Calculations on N on O's site next to interstitial H in cubic Y2O3 (space group Ia-3) (charge -1, spin 1/2, about C1 symmetry, nucleus: Y with 5 O at 2.24 to 2.39 Å, 1 N at 2.43 Å and 1 H at 2.53 Å, with the most spin) with DFT-HSE06 (remark: hardly checked against measurements for such a metal; this charge is never the stable one; the orbital term is left out, and may be large; the isotropic part lacks core polarization) yield a smallest-magnitude principal value of the ⁸⁹Y hyperfine tensor of -25.6 MHz, a ⁸⁹Y HFC principal value (middle in magnitude) of -26.9 MHz and a ⁸⁹Y principal hyperfine coupling constant (largest in magnitude) of -37.3 MHz.